r²SCAN+rVV10 gives the reaction Si-O + HF → Si-F + H-O of one molecule with one Si-O bond in organosilicate glass (SiCOH) with CH2 as a quarter of its bridges (modelled as Si32C16O48H32) (at one 1.62 Å bond picked for a low product, with the attacked Si bonded to 4 O, and the leaving O to 2 Si at an angle of 162° to the bond) (remark: this method missed its lab check on reaction energies; the glass is a bond-switching model) a ΔrG at 25 °C and gas partial pressures of 1 bar each of -0.13 eV, a ΔrG at 400 °C and gas partial pressures of 1 bar each of 0.44 eV and a ΔrG at 900 °C and gas partial pressures of 1 bar each of 1.17 eV.

r²SCAN+rVV10 gives the reaction Ti-O + NH3 → Ti-NH2 + H-O of one molecule with one Ti-O bond in amorphous phase of TiO2 (at one 2.02 Å bond picked as typical, with the attacked Ti bonded to 6 O, and the leaving O to 3 Ti at angles of 109° and 129° to the bond) (remark: this method missed its lab check on reaction energies; a learned potential made the glass; other bonds change too; the search is unsure in glasses with a metal; the attacked bond doesn't fully break) a ΔrG at 25 °C and gas partial pressures of 1 bar each of 2.02 eV, a ΔrG at 400 °C and gas partial pressures of 1 bar each of 2.68 eV and a ΔrG at 900 °C and gas partial pressures of 1 bar each of 3.52 eV.

r²SCAN+rVV10 gives the reaction Si-C + NH3 → Si-NH2 + H-C of one molecule with one Si-C bond in hydrogenated amorphous silicon carbonitride (a-SiCN:H, 39 at.% H, Si36N22C28H54 cell) (at one 1.96 Å bond picked for a low transition state, with the attacked Si bonded to 1 N and 3 C, and the leaving C to 1 H and 3 Si at angles of 102°, 111° and 121° to the bond) (remark: this method missed its lab check on reaction energies; the glass is a bond-switching model) a ΔrG at 25 °C and gas partial pressures of 1 bar each of -0.32 eV, a ΔrG at 400 °C and gas partial pressures of 1 bar each of 0.27 eV and a ΔrG at 900 °C and gas partial pressures of 1 bar each of 1.00 eV.

r²SCAN+rVV10 predicts that the reaction Ga-O + HF → Ga-F + H-O of one molecule with one Ga-O bond in amorphous phase of InGaZnO4 (at one 1.89 Å bond picked for a low product, with the attacked Ga bonded to 5 O, and the leaving O to 2 Ga and 1 Zn at angles of 96° and 149° to the bond) (remark: this method missed its lab check on reaction energies; a learned potential made the glass; other bonds change too; the search is unsure in glasses with a metal; the molecule falls apart with no barrier; the attacked bond doesn't fully break) has a ΔrG at 25 °C and gas partial pressures of 1 bar each of -0.98 eV, a ΔrG at 400 °C and gas partial pressures of 1 bar each of -0.38 eV and a ΔrG at 900 °C and gas partial pressures of 1 bar each of 0.39 eV.

r²SCAN+rVV10 gives the reaction Si-O + H2O → Si-OH + H-O of one molecule with one Si-O bond in Si44O66 model of amorphous SiOₓ with x = 1.5 (at one 1.65 Å bond picked for a low transition state, with the attacked Si bonded to 3 O and 1 Si, and the leaving O to 2 Si at an angle of 121° to the bond) (remark: this method missed its lab check on reaction energies; the glass is a bond-switching model) a ΔrG at 25 °C and gas partial pressures of 1 bar each of 0.33 eV, a ΔrG at 400 °C and gas partial pressures of 1 bar each of 0.95 eV and a ΔrG at 900 °C and gas partial pressures of 1 bar each of 1.72 eV.

r²SCAN+rVV10 predicts that the reaction Si-O + HCl → Si-Cl + H-O of one molecule with one Si-O bond in 7 at.% F-doped silica glass (SiOF) modeled as Si36F8O68 (at one 1.6 Å bond picked as typical, with the attacked Si bonded to 3 O and 1 F, and the leaving O to 2 Si at an angle of 136° to the bond) (remark: this method missed its lab check on reaction energies; the glass is a bond-switching model) has a ΔrG at 25 °C and gas partial pressures of 1 bar each of 1.24 eV, a ΔrG at 400 °C and gas partial pressures of 1 bar each of 1.80 eV and a ΔrG at 900 °C and gas partial pressures of 1 bar each of 2.52 eV.

r²SCAN+rVV10 predicts that the reaction Si-O + HCl → Si-Cl + H-O of one molecule with one Si-O bond in p-OSG (SiCOH) with 2 CH3 per 3 Si (cell composition Si27C18O45H54) (at one 1.62 Å bond picked as typical, with the attacked Si bonded to 3 O and 1 C, and the leaving O to 2 Si at an angle of 141° to the bond) (remark: this method missed its lab check on reaction energies; the glass is a bond-switching model) has a ΔrG at 25 °C and gas partial pressures of 1 bar each of 0.86 eV, a ΔrG at 400 °C and gas partial pressures of 1 bar each of 1.40 eV and a ΔrG at 900 °C and gas partial pressures of 1 bar each of 2.09 eV.

r²SCAN+rVV10 gives the reaction Si-OH + NH3 → Si-NH2 + H2O of one molecule with one Si-OH bond in amorphous SiO2 with one OH group to six Si (modelled as Si36O75H6) (at one 1.61 Å bond picked for a low transition state, with the attacked Si bonded to 4 O, and the leaving O to 1 H and 1 Si at an angle of 131° to the bond) (remark: this method missed its lab check on reaction energies; the glass is a bond-switching model) a ΔGr (byproduct removed to the gas phase, T = 25 °C, pi = 1 bar for every gas) of 0.63 eV, a ΔGr (byproduct removed to the gas phase, T = 400 °C, pi = 1 bar for every gas) of 0.60 eV and a ΔGr (byproduct removed to the gas phase, T = 900 °C, pi = 1 bar for every gas) of 0.56 eV.

r²SCAN+rVV10 predicts that the reaction B-O + NH3 → B-NH2 + H-O of one molecule with one B-O bond in borophosphosilicate glass (BPSG) with 3 B and 2 P atoms per 14 Si atoms (Si28B6P4O75 cell) (at one 1.36 Å bond picked for a low product, with the attacked B bonded to 3 O, and the leaving O to 1 B and 1 Si at an angle of 149° to the bond) (remark: this method missed its lab check on reaction energies; the glass is a bond-switching model; other bonds change too) has a ΔrG at 25 °C and gas partial pressures of 1 bar each of -0.23 eV, a ΔrG at 400 °C and gas partial pressures of 1 bar each of 0.34 eV and a ΔrG at 900 °C and gas partial pressures of 1 bar each of 1.05 eV.

r²SCAN+rVV10 gives the reaction Si-CH3 + HCl → Si-Cl + CH4 of one molecule with one Si-CH3 bond in non-crystalline SiC hydrogenated to 42 at.% H (cell formula Si40C44H60) (at one 1.89 Å bond picked for a low product, with the attacked Si bonded to 4 C, and the leaving C to 3 H and 1 Si at angles of 104°, 109° and 122° to the bond) (remark: this method missed its lab check on reaction energies; the glass is a bond-switching model) a ΔGr (byproduct removed to the gas phase, T = 25 °C, pi = 1 bar for every gas) of -1.28 eV, a ΔGr (byproduct removed to the gas phase, T = 400 °C, pi = 1 bar for every gas) of -1.25 eV and a ΔGr (byproduct removed to the gas phase, T = 900 °C, pi = 1 bar for every gas) of -1.19 eV.

r²SCAN+rVV10 gives the reaction Si-CH3 + NH3 → Si-NH2 + CH4 of one molecule with one Si-CH3 bond in OSG network (SiCOH) of composition Si30C10O55H30 with a third as many CH3 groups as silicon atoms (at one 1.83 Å bond picked for a low product, with the attacked Si bonded to 3 O and 1 C, and the leaving C to 3 H and 1 Si at angles of 109°, 112° and 113° to the bond) (remark: this method missed its lab check on reaction energies; the glass is a bond-switching model) a ΔGr (byproduct removed to the gas phase, T = 25 °C, pi = 1 bar for every gas) of -0.85 eV, a ΔGr (byproduct removed to the gas phase, T = 400 °C, pi = 1 bar for every gas) of -0.82 eV and a ΔGr (byproduct removed to the gas phase, T = 900 °C, pi = 1 bar for every gas) of -0.78 eV.

r²SCAN+rVV10 predicts that the reaction B-O + H2O → B-OH + H-O of one molecule with one B-O bond in Si30B8O72 model of borosilicate glass with four B for every 15 Si (at one 1.37 Å bond picked for a low transition state, with the attacked B bonded to 3 O, and the leaving O to 1 B and 1 Si at an angle of 124° to the bond) (remark: this method missed its lab check on reaction energies; the glass is a bond-switching model) has a ΔrG at 25 °C and gas partial pressures of 1 bar each of -0.13 eV, a ΔrG at 400 °C and gas partial pressures of 1 bar each of 0.47 eV and a ΔrG at 900 °C and gas partial pressures of 1 bar each of 1.22 eV.

r²SCAN+rVV10 predicts that the reaction Zr-O + HCl → Zr-Cl + H-O of one molecule with one Zr-O bond in amorphous phase of ZrO2 (at one 2.18 Å bond picked as typical, with the attacked Zr bonded to 7 O, and the leaving O to 3 Zr at angles of 102° and 103° to the bond) (remark: this method missed its lab check on reaction energies; a learned potential made the glass; other bonds change too; the search is unsure in glasses with a metal; the molecule splits at another bond first; the attacked bond doesn't fully break) has a ΔrG at 25 °C and gas partial pressures of 1 bar each of 1.53 eV, a ΔrG at 400 °C and gas partial pressures of 1 bar each of 2.13 eV and a ΔrG at 900 °C and gas partial pressures of 1 bar each of 2.90 eV.

r²SCAN+rVV10 gives the reaction Si-O + H2 → Si-H + H-O of one molecule with one Si-O bond in amorphous phase of Si2N2O (at one 1.6 Å bond picked as typical, with the attacked Si bonded to 3 O and 1 N, and the leaving O to 2 Si at an angle of 145° to the bond) (remark: this method missed its lab check on reaction energies; a learned potential made the glass; the attacked bond doesn't fully break) a ΔrG at 25 °C and gas partial pressures of 1 bar each of 2.81 eV, a ΔrG at 400 °C and gas partial pressures of 1 bar each of 3.30 eV and a ΔrG at 900 °C and gas partial pressures of 1 bar each of 3.97 eV.

r²SCAN+rVV10 predicts that the reaction Hf-O + HBr → Hf-Br + H-O of one molecule with one Hf-O bond in amorphous phase of HfO2 (at one 2.26 Å bond picked as typical, with the attacked Hf bonded to 7 O, and the leaving O to 4 Hf at angles of 103°, 114° and 137° to the bond) (remark: this method missed its lab check on reaction energies; a learned potential made the glass; other bonds change too; the search is unsure in glasses with a metal; the molecule falls apart with no barrier; includes a lasting rearrangement of the glass) has a ΔrG at 25 °C and gas partial pressures of 1 bar each of 3.20 eV, a ΔrG at 400 °C and gas partial pressures of 1 bar each of 3.85 eV and a ΔrG at 900 °C and gas partial pressures of 1 bar each of 4.68 eV.

r²SCAN+rVV10 predicts that the reaction Si-O + H2 → Si-H + H-O of one molecule with one Si-O bond in organosilicate glass (SiCOH) with CH3/Si = 1 (Si22C22O33H66 model) (at one 1.64 Å bond picked as typical, with the attacked Si bonded to 2 O and 2 C, and the leaving O to 2 Si at an angle of 149° to the bond) (remark: this method missed its lab check on reaction energies; the glass is a bond-switching model) has a ΔrG at 25 °C and gas partial pressures of 1 bar each of 1.72 eV, a ΔrG at 400 °C and gas partial pressures of 1 bar each of 2.19 eV and a ΔrG at 900 °C and gas partial pressures of 1 bar each of 2.82 eV.